DFT results

r2SCAN+rVV10 gives fluorinated hexagonal La2O3(0001) with F in a reconstructed form, loaded with 3.3 HF molecules per nm² (1.20 nm² cell) (remark: a rebuilt layer, which a real surface needn't reach; from a provisional projection) a mean ICOHP of the intact back bonds to La before the modification (lifted surface O bonded to 1 H of the added atoms) of -4.11 eV and a mean ICOHP of the intact back bonds to La after the modification (lifted surface O bonded to 1 H of the added atoms) of -2.73 eV.